Compound & Symmetry & Theory & Density of states within about 0.2 eV of the Fermi level [states/eV per atom] \\
\hline
Cd$_{2}$Sn$_{2}$Se$_{3}$Te & P4mm & TASK & 0.069 \\